* (103) Be₂BaN₂ surface (I4/mcm): r2SCAN+rVV10 surface energy 1.13 J/m²
* Tm2AlSi2 (Immm), (112) surface: r²SCAN surface energy 1.36 J/m²
* (010) IrY surface (Cmcm): r2SCAN+rVV10 surface energy 1.38 J/m²
* LiCaPtSn (F-43m), (110) surface: r²SCAN (remark: perhaps lowered by a distortion) surface energy 0.68 J/m²
* (001) orthorhombic calcium zirconium trioxide surface (Pnma): r2SCAN+rVV10 surface energy 1.50 J/m²
* (10-11) Bi₃DyO₆ surface (R-3): r²SCAN surface energy 0.45 J/m²
* (10-10) Re₂Sc surface (P6₃/mmc): GGA-PBE surface energy 2.50 J/m²
* A15 Mo3Si (Pm-3n), (210) surface: r²SCAN surface energy 2.92 J/m²
* (21-31) Chevrel phase Mo₆CaS₈ surface: r²SCAN (remark: perhaps lowered by a distortion) surface energy 0.61 J/m²
* (100) Cd₂Rb₂O₃ surface (P2₁/c): r2SCAN+rVV10 surface energy 0.63 J/m²
* (001) AlAu₆V₂C surface (P2/m), another cut: r²SCAN surface energy 0.86 J/m²
* (20-21) GaMgLa surface (P-62m): r2SCAN+rVV10 surface energy 1.18 J/m²
* K2PdO2 (Immm), (100) surface: r2SCAN+rVV10 surface energy 0.59 J/m²
* YSbSe (I4/mmm), (001) surface: r2SCAN+rVV10 surface energy 0.75 J/m²
* CoAl3O6 (Pc), (11-1) surface, no spin: r²SCAN surface energy 1.91 J/m²
* (21-30) Pt₁₉Hf₅ surface (P-62m): r²SCAN surface energy 2.08 J/m²
* (11-20) PdBaLi surface (P6₃/mmc): r²SCAN surface energy 0.41 J/m²
* purple gold (AuAl₂), (110) surface plane: GGA-PBE surface energy 1.14 J/m²
* BaScSnSe (Cmcm), (010) surface: r²SCAN surface energy 0.30 J/m²
* dihafnium sulfide (Hf₂S) (P6₃/mmc), (10-10) surface plane: r²SCAN surface energy 1.18 J/m²
* (10-12) MAX-phase GaTi₂N surface: r²SCAN surface energy 2.15 J/m²
* Mg2Ni5CuB (I4mm), (110) surface, no spin: r²SCAN surface energy 2.06 J/m²
* beta-WB (Cmcm), (111) surface: r²SCAN surface energy 2.32 J/m²
* (001) ScPa₉ surface (P4/nmm): r²SCAN surface energy 1.22 J/m²